First-principles data

| Compound | System | Method | Remark | Al 2p3/2 binding energy shift relative to the substrate peak [eV] | Initial-state contribution to the Al 2p3/2 core-level shift relative to the substrate peak [eV] | ΔBE_final(Al 2p3/2) vs. substrate peak [eV] |
|---|---|---|---|---|---|---|
| fluorinated α-Al2O3(1-102), with 8.2 terminal F and 8.2 bridging F per nm² | surface Al atom (bonded to 3 F and 3 O; 1.6 Å below the surface's top heavy atom; one of 10 alike) | r2SCAN ΔSCF on r2SCAN+rVV10 geometries | its lab check passed, but had no case like this; the surface is metastable, as it has a lower form | 0.19 | -0.37 | 0.56 |